{"compound": "amorphous InGaZnO4 of low density (5.53 g/cm³)", "system": "O atom (bonded to 1 Ga and 2 Zn; 3.45 Å from the defect) at an O vacancy (charge +2; the missing O was bonded to 1 Ga and 2 Zn; nearest metals Zn at 2.3 Å, Ga at 2.3 Å, Ga at 3.0 Å, Zn at 3.2 Å and Ga at 3.8 Å)", "method": "LAK on r2SCAN geometries", "remark": "such values missed their lab check; a learned potential made the glass; includes a lasting rearrangement of the glass; the sign means little, as η is near 1", "quadrupole coupling C_Q of ¹⁷O [MHz]": -4.93}